DFT results

Ru(0001) surface covered by disordered RuO2 with 3.8 OH/nm² (Ru native-oxide model), reaction HfCl4 → HfCl3* + Cl* at a full inhibitor layer of acetylacetone (enol) (bound by Hacac + OH* → C5H7O2* + H2O; 2.5 per nm²), 10 Pa gas pressure, 1.57 nm² cell by transition-state theory on rev-vdW-DF2//r2SCAN+rVV10 (remark: not checked against measurements; its electronic state is in doubt; one patch of a glass that a learned potential made; the product can fall back, so it assumes a further step that takes 1 s; with estimated vibrations) => log10 of the net turnover frequency in s⁻¹ at 150 °C, neglecting competing reactions -2.2, log10 of the net turnover frequency in s⁻¹ at 250 °C, neglecting competing reactions -3.4, log10 of the net turnover frequency in s⁻¹ at 350 °C, neglecting competing reactions -5.2
fluorinated α-Al2O3(0001) with 10.2 F/nm², reaction Al* + 3 F* + 3 CH3OH(g) → Al vacancy + Al(OCH3)3(g) + 3 HF(g) at a top Al atom (originally bonded to 3 F and 3 O), after surface restructuring, in a cell of 1.37 nm² by HSE06-D3(BJ)//r2SCAN+rVV10 (remark: r2SCAN+rVV10 missed its lab check on which materials etch; the starting site has a lower form; the surface has many rebuilt forms, and lower ones may exist) => overall reaction energy per atom removed 6.01 eV
m-HfO2 (101) slab in vacuum (P21/c, 3 cation layers), before adsorption by r2SCAN on r2SCAN+rVV10 geometries (remark: not checked against measurements; the film left that phase as it relaxed, and what it became depends on the search) => slab energy in excess of the bulk crystal divided by the total area of both surfaces 1.576 J m-2, E − E(bulk monoclinic P21/c) 1338.4 meV per cation, absolute electrostatic potential energy difference between the vacuum regions on either side of the slab 0.00 eV
O dangling bond (back-bonded to two Al atoms) with added H near the amorphous Al2O3/monolayer MoS2 interface, 1.7 Å from interface 1 on the amorphous Al2O3 side by r2SCAN+rVV10 (remark: one site in one model; a lower structure may be missing; not checked against measurements) => passivation reaction energy (negative if exothermic) exchanging atoms with H2 molecules (Fermi level at mid-gap of monolayer MoS2) -2.10 eV
monoclinic (P21/c) HfO2 with Sc on 12.5% of the cation sites and F on 6.25% of the anion sites, stress-free, one quasi-random Hf28Sc4O60F4 cell by HSE (remark: not checked against measurements) => shortest pseudocubic lattice parameter 5.137 Å, pseudocubic lattice parameter b_pc, with a_pc ≤ b_pc ≤ c_pc 5.162 Å, maximum pseudocubic lattice parameter 5.306 Å
Ru(0001) surface reaction step RuCl4(s) + BH2(s) → RuCl3(s) + BH2Cl(s), with (s) denoting an adsorbed surface species by rev-vdW-DF2 (remark: this method missed its lab check; further bonds break past the saddle) => E_TS − E_IS, with the reactants adsorbed separately as the initial state 0.56 eV
the intermediate in the aqueous cleavage of the Si-N bond of Si(CH3)(OH)2-NHSiH3 (a cluster model of SiCN) by HF, 3 further explicit waters, etchant at 1 mol/L, associative path; at this point: adduct by B3LYP-D4/C-PCM => r(Si–N_leaving) 2.086 Å, d(Si–F) of the new bond 1.714 Å, ∠(new bond, bond to LG) 174 °
amorphous In2O3, O atom (bonded to 4 In; 3.57 Å from the defect) at an O vacancy (charge +2; the missing O was bonded to 3 In; nearest metals In at 2.1 Å, In at 2.5 Å, In at 3.3 Å, In at 3.4 Å and In at 3.5 Å) by r²SCAN (remark: not checked against measurements; a learned potential made the glass; includes a lasting rearrangement of the glass; without the cell's charged background, about 0.2 eV higher per unit of positive charge; with the core hole its sign may differ) => initial-state ΔBE(O 1s) vs. the O mean in the defect-free film 0.35 eV, initial-state contribution to the O 1s binding energy shift, referenced to the same atom with no defect present 0.04 eV
rhombohedral germanium monotelluride, Pt at an interstitial site, Δμ_i = 0 for all elements, relative to the elemental phases by r2SCAN+rVV10 with HSE06 band edges (remark: a lower state may be missing; not checked against measurements) => energy of defect formation with the Fermi level at the gap centre 0.71 eV, defect charge state q (E_F at midgap) 0.00 e
a-InGaZnO (In:Ga:Zn = 2:1:3), In atom (bonded to 6 O at 2.09 to 2.39 Å), pristine, quenched model 1 by HSE06 on r2SCAN geometries (remark: such values missed their lab check, which had only other elements; a learned potential made the glass) => ¹¹⁵In nuclear quadrupole coupling constant (C_Q) 116 MHz
P substituting for Sc at the Σ5 (310)[001] symmetric tilt grain boundary in L12 Al3Sc, number of solute atoms per unit GB area = 1.89 nm⁻² by r2SCAN + Landauer transport (remark: this method missed its lab check on pure metals' clean boundaries; may not be converged) => increase in resistance-area product over the clean boundary 0.44 fΩ m², specific resistance 2.23 fΩ m², electron reflection coefficient R (mean) 56.4 %, specific Landauer conductance (per unit area) 0.2523 ×10¹⁵ S/m²
c-boron nitride, interstitial W diffusion, path: the lowest for long-range travel, charge +2 by r²SCAN (remark: a rival form or path lies close; not checked against measurements) => diffusion barrier at -1.5% volume change under isotropic (hydrostatic) strain 1.945 eV, diffusion barrier at +1.5% volume change under isotropic (hydrostatic) strain 2.090 eV, diffusion barrier with -2% equibiaxial strain applied in the (001) plane (most favourable orientation) 1.923 eV, diffusion barrier with +2% equibiaxial strain applied in the (001) plane (most favourable orientation) 2.175 eV, migration energy at -1% strain under uniaxial stress along [110], most favorable orientation 2.279 eV, migration energy at +1% strain under uniaxial stress along [110], most favorable orientation 2.398 eV
TiAl2 (space group Cmmm, No. 65), in the setting with a < b by RPBE + defect scattering theory (remark: not checked against measurements; it's magnetic in only some functionals) => Δρ_0 per at.% excess Ti, Ti_Al(2b) antisite-compensated, dilute limit 32.1 uOhm cm
a-InGaZnO (In:Ga:Zn = 4:1:1), O atom (bonded to 2 In and 1 Ga; 3.62 Å from the defect) at interstitial H (charge -1; as H on metal; nearest metals Zn at 1.8 Å, In at 1.8 Å, In at 2.8 Å, Ga at 2.9 Å and In at 3.0 Å) by r²SCAN (remark: not checked against measurements; a learned potential made the glass; usually not the lowest form at this charge; without the cell's charged background, about 0.2 eV higher per unit of positive charge; with the core hole its sign may differ) => initial-state ΔBE(O 1s) vs. the O mean in the defect-free film 0.03 eV, initial-state contribution to the O 1s binding energy shift, referenced to the same atom with no defect present -0.04 eV
gas-phase reaction GaBr3(thf) → GaBr3 + THF, thf: tetrahydrofuran by a collision-limit estimate on r2SCAN-D4//PBE0-D3(BJ) (remark: not checked against measurements) => maximum possible log10 k∞ at 200 °C, k∞ in s⁻¹ 6.8, maximum possible log10 k∞ at 300 °C, k∞ in s⁻¹ 8.8, maximum possible log10 k∞ at 400 °C, k∞ in s⁻¹ 10.2
a shorted capacitor of wurtzite Zn0.67Mg0.33O (0001) between Ti-ended TiN(111) electrodes, 8 cation planes thick, ordered alloy with zigzag chains of the rarer cation, rock-salt TiN strained to fit the film, single domain, planes counted from the interface that the polarization points away from by r2SCAN+rVV10 (remark: not checked against measurements; the electrode is strained by up to 6.1%; an interface reacted) => mean Bader charge per cation in cation plane 1 1.01 e, mean Bader charge per cation in cation plane 2 1.37 e, mean Bader charge per cation in cation plane 3 1.39 e, mean Bader charge per cation in cation plane 4 1.40 e, mean Bader charge per cation in cation plane 5 1.41 e, mean Bader charge per cation in cation plane 6 1.40 e